Calculations on B on Si's site next to a vacancy of O in alpha-quartz SiO2 [P3221] (charge 0, spin 1/2, about C1 symmetry, nucleus: O with 1 B at 1.37 Å and 1 Si at 1.62 Å, 4.02 Å from the atom with the most spin) with r²SCAN on HSE06 geometries yield a quadrupolar coupling constant χ of oxygen-17 of -5.66 MHz and a local spin population from Voronoi analysis of 0.009 electrons. With r²SCAN with half a core hole, we obtain for an O atom (neighbours Zn at 1.98 Å (which has 5 O), In at 2.13 Å (4 O), In at 2.16 Å (6 O), In at 2.22 Å (6 O); 2.96 Å from the defect) at an O vacancy (charge 0; the missing O was bonded to 2 In, 1 Ga and 1 Zn; nearest metals Ga at 1.3 Å, In at 2.0 Å, In at 2.4 Å, Zn at 2.5 Å and In at 3.5 Å) in amorphous In-Ga-Zn-O (In:Ga:Zn = 4:1:1) (1 eV broadening, energy scale calibrated to ZnO's measured peak) (remark: such values missed their lab check; a learned potential made the glass) an O K-edge NEXAFS peak position (5th of 6) of 541.2 eV and an O K-edge NEXAFS peak position (6th of 6) of 543.1 eV. With r2SCAN, we obtain for the extrinsic (extra-plane) stacking fault on (111) in CdTe [#216] (remark: not checked against measurements) a planar fault energy of 9.2 mJ/m² and an unrelaxed fault energy of 9.4 mJ/m². With HSE06 ΔSCF on r²SCAN geometries, we obtain for a Ga atom (with a share of the trapped electrons; neighbours O at 1.86, 1.88 and 1.91 Å; nearest metal Ga at 2.43 Å; 3.22 Å from the defect) at an O vacancy holding one H (charge -1; as H on metal; the missing O was bonded to 3 Ga; nearest metals Ga at 1.9 Å, Ga at 2.0 Å, Ga at 2.6 Å, Ga at 3.2 Å and Ga at 3.4 Å) in amorphous In-Ga oxide (In:Ga = 1:5) (remark: not checked against measurements; a learned potential made the glass; metals trap two of the electrons, and in HSE06 such forms are almost never as stable as charge +1; without the cell's charged background, about 0.2 eV higher per unit of positive charge) a ΔEB(Ga 2p) with respect to the pristine-film Ga average of -0.83 eV. Calculations on the gas-phase reaction Bi(NEt2)3 + H2O → Bi(NEt2)2(OH) + HNEt2 with transition-state theory on ωB97M-V//PBE0-D3(BJ) (remark: not checked against measurements; the reactants first form a complex; the barrier from the reactants' complex may be much higher) yield a log10(k′/s⁻¹), with k′ the pseudo-first-order rate constant at 100 Pa co-reactant and 200 °C of 2.0, a log10(k′/s⁻¹), with k′ the pseudo-first-order rate constant at 100 Pa co-reactant and 300 °C of 2.0 and a log10(k′/s⁻¹), with k′ the pseudo-first-order rate constant at 100 Pa co-reactant and 400 °C of 2.0. With r²SCAN molecular dynamics, we obtain for a primary knock-on silicon atom in Si3N4 (β-Si3N4 structure, bonded to 4 N, 182-atom cell at 0 K, kicked along [-0.23 -0.31 0.54 1], 41° from pointing at a bonded neighbour, on a line that passes 0.8 Å from the N atom 3.8 Å ahead) (remark: not checked against measurements; from the kinematics of one head-on collision with a free atom) a minimum incident H ion energy to transfer the threshold displacement energy (any surviving defect) of 402 eV, a minimum incident He ion energy to transfer the threshold displacement energy (any surviving defect) of 123 eV, a minimum incident B ion energy to transfer the threshold displacement energy (any surviving defect) of 67.0 eV, a minimum incident F ion energy to transfer the threshold displacement energy (any surviving defect) of 55.9 eV, a minimum incident Ar ion energy to transfer the threshold displacement energy (any surviving defect) of 55.5 eV and a minimum incident As ion energy to transfer the threshold displacement energy (any surviving defect) of 67.8 eV. With PBEsol ΔSCF on r²SCAN+rVV10 geometries, we obtain for a surface O atom (bonded to 3 Ti, and to Mo of the adsorbate; level with the adsorbate-free surface's top heavy atom) beside the adsorbed product of the step O-H* + MoO2Cl2 → O-MoO2Cl* + HCl on TiN(111), with a full layer of O in the places of the next N, and H on one O in three (coverage 1.08 per nm²) (remark: its lab check passed, but had no case like this; an idealized termination; the product may have lower forms) an O 1s binding energy (referenced to the Fermi level, calibrated to one measured line) of 531.84 eV. With ωB97X-D3(BJ), we obtain for gaseous RhCp(C2H4)2⁻ (doublet, anion of: (cyclopentadienyl)bis(ethylene)rhodium) (remark: the ion is at best metastable) a shortest Rh–C bond length (central atom to ligand) of 2.080 angstrom, a longest Rh–C distance from the central atom to a ligand of 2.684 angstrom, a C2H4-Rh-C2H4 angle of 101 degrees, a smallest C2H4-Rh-Cp angle of 129 degrees and a largest C2H4-Rh-Cp angle of 130 degrees. With LDA, we obtain for the polar Pca2₁ phase of ZrO2 with 6.25 cat.% Y and compensating vacancies on 1.56% of O sites ((111) film at -2% biaxial strain, one quasi-random Zr30Y2O63 cell, single domain, axis 1 the long one and 3 along the polarization as counted from fluorite) (remark: not checked against measurements) a stiffness coefficient C11 of 411 GPa, a stiffness coefficient C22 of 393 GPa, a stiffness coefficient C33 of 373 GPa, a stiffness coefficient C23 of 140 GPa, a stiffness coefficient C13 of 157 GPa and a stiffness coefficient C12 of 192 GPa. Calculations on the reaction O-H* + Hf(MeCp)2Me(OMe) → O-Hf(MeCp)2Me* + MeOH (Hf(MeCp)2Me(OMe) = methoxo(methyl)bis(methylcyclopentadienyl)hafnium) on amorphous WO3 with an OH density of 4.1 nm⁻², as a model of native W oxide (1.46 nm² cell) with optB88-vdW//r²SCAN+rVV10 (remark: not checked against measurements; one patch of a glass that a learned potential made) yield a ΔEr for forming the adsorbed products from the non-interacting reactants of -1.56 eV, an E(separated products) − E(separated reactants) of -0.94 eV and an E_des of the gaseous product of 0.61 eV. With RPBE//rev-vdW-DF2, we obtain for CCHCHCHC adsorbed on Al/Rh-terminated RhAl(110) (remark: the same calculation in rev-vdW-DF2 missed its lab check) a formation energy relative to CH4(g) and H2(g) of 7.86 eV. Calculations on gaseous NbO(OH)2 (name: dihydroxooxoniobium) with ωB97X-D3(BJ) yield a Hirshfeld atomic charge of Nb of 0.85 e, a Hirshfeld net atomic charge of the lone O substituent at the central Nb of -0.44 e, a net Hirshfeld charge per coordinated OH group of -0.21 e, a Nb Hirshfeld spin population of 0.96, an unpaired spin population on the terminal O of the central Nb from Hirshfeld analysis of 0.01 and a Hirshfeld spin per OH ligand of 0.01. With ωB97X-D3(BJ), we obtain for gaseous GaMe(SH)⁺ (singlet, cation of: methyl(sulfanyl)gallium) a zero-point vibrational energy of 1.237 eV, a lowest harmonic vibrational frequency of 54 1/cm and a highest harmonic frequency of 3179 1/cm. Calculations on Ti incorporated on the In sublattice paired with a native O interstitial in bixbyite In2O3 (in its lowest form at each charge) with DD-r²SCAN (remark: not checked against measurements) yield a ΔV_rel (q = +1, EF = EV) of -0.4 Å3, an Ω_rel for q = +1 with EF at the conduction-band minimum of 5.3 Å3, a minimum dE_f/dε over defect orientations for biaxial tensile strain in the (001) plane, q = +1, EF at the VBM of -20 meV/%, a maximum dE_f/dε over defect orientations for biaxial tensile strain in the (001) plane, q = +1, EF at the VBM of 34 meV/%, a strain derivative of the defect formation energy for uniaxial stress along [110] (tensile strain positive), charge state +1, EF at the VBM, minimum over defect orientations of -24 meV/% and a max. dE_f/dε over orientations (uniaxial stress ∥ [110], tensile ε > 0, q = +1, EF = E_VBM) of 22 meV/%. Calculations on Hf(NH2)(HI)I3 adsorbed on Hf/N-terminated HfN(100) with rev-vdW-DF2 (remark: the program warned about an electronic state) yield a total net Bader charge summed over the adsorbate atoms of -0.85 e, a ΔΦ_ads at an area of 1.03 nm² per adsorbate of 0.24 eV and a highest harmonic wavenumber of the adsorbate of 3393 1/cm. With HSE06, we obtain for a Fe substitutional in diamond cubic Si [#227] (in its lowest form at each charge) (remark: the spin is unsure) a ΔEf (q = 0) at a hydrostatic volume change ΔV/V0 = -1.5% of 20 meV, a ΔEf (q = 0) at a hydrostatic volume change ΔV/V0 = +1.5% of -23 meV, a strain-induced change in formation energy of the defect in charge state 0, most favourable orientation, (001) biaxial strain of -2% of -112 meV, a strain-induced change in formation energy of the defect in charge state 0, most favourable orientation, (001) biaxial strain of +2% of -200 meV, a change in defect formation energy at -1% strain under uniaxial stress along [110] for charge state 0, most favorable orientation of -69 meV and a change in defect formation energy at +1% strain under uniaxial stress along [110] for charge state 0, most favorable orientation of -36 meV. With r²SCAN + T-matrix and Boltzmann transport, we obtain for Ga incorporated on the In sublattice in zinc-blende InP (neutral, 1e20 defects/cm³, 300 K, relaxation-time approximation) (remark: this method missed its lab check) a phonon frequency at 50% cumulative lattice thermal conductivity of 1.3 THz and a phonon mean free path at 50% cumulative thermal conductivity of 560 nm. With r²SCAN+rVV10, we obtain for a free-standing (112) film of 8 cation layers cut from tetragonal (P42/nmc) HfO2 (indexed on a 3.6 × 3.6 × 5.2 Å cell, with 3 NH3 taken up on each face per 36 Å² cell) (remark: not checked against measurements; the film left that phase as it relaxed, and what it became depends on the search) an average Bader charge per cation in cation layer 1 from each surface, both sides averaged of 2.62 e, an average Bader charge per cation in cation layer 2 from each surface, both sides averaged of 2.65 e, an average Bader charge per cation in cation layer 3 from each surface, both sides averaged of 2.66 e and an average Bader charge per cation in cation layer 4 from each surface, both sides averaged of 2.66 e. With HSE06, we obtain for a vanadium atom replacing one molybdenum atom in a freestanding 2H-phase MoS2 monolayer biaxially stretched by 2% (remark: the carrier is lower when delocalised; such values missed their lab check) a transition level ε(+/0) measured from the VBM of -0.31 eV, a transition level ε(+/0) measured down from the CBM of 2.06 eV and a position of the +1/0 defect transition level relative to E_vac of -6.58 eV. With ωB97M-V//ωB97X-D3(BJ), we obtain for gaseous Bi(vinyl)⁺ (cation of: vinylbismuth) a ground state multiplicity M of 2. With LC-ωPBE-D3(BJ)/SMD//B3LYP-D4, we obtain for Si–Cl scission by aqueous OH⁻ in Si(OSiH3)2(OH)-Cl (cluster model for residual chlorine in SiO2) (3 further explicit waters, etchant at 1 mol/L, direct path with no adduct) (remark: this method missed its lab check) a relative Gibbs energy of the pre-reactive complex (25 °C, separated reactants as zero) of -27.0 kJ mol⁻¹, a transition-state free energy at 25 °C for silicon–oxygen bond formation, silicon–chlorine bond cleavage and 3 hydrogen transfers, referenced to infinitely separated reactants of 25.9 kJ mol⁻¹ and a ΔGPC relative to isolated reactants (T = 25 °C) of -104.8 kJ mol⁻¹. Calculations on monoclinic (P21/c) Hf0.5Zr0.5O2 with Ge on 25% of the cation sites (stress-free, one quasi-random Hf12Zr12Ge8O64 cell) with r²SCAN+rVV10 (remark: the monoclinic phase is strongly distorted) yield an ECN(Ge) of 5.4, an average length of bonds to Ge of 1.899 angstrom, an ECN(Hf) of 6.1, an average length of bonds to Hf of 2.096 angstrom, an ECN(Zr) of 6.0 and an average length of bonds to Zr of 2.105 angstrom. Calculations on the dipolar dissociation (DD) channel e⁻ + ReOF → O⁻ + [ReF]⁺ + e⁻ (gas phase) with r²SCAN-D4//ωB97X-D3(BJ) (remark: not checked against measurements) yield a minimum energy thermochemically required for the reaction at 0 K of 13.63 eV. Calculations on the ligand-exchange equilibrium [NbOF(OH)2(H2O)2] + HF ⇌ [NbOF2(OH)(H2O)2] + H2O in water with LC-ωPBE-D3(BJ)/SMD//B3LYP-D4 with no outer waters (remark: not checked against measurements, and ωB97M-V/SMD's mean absolute error on binding constants is 8.1 log units) yield a log_10 K (25 °C) of 8.6.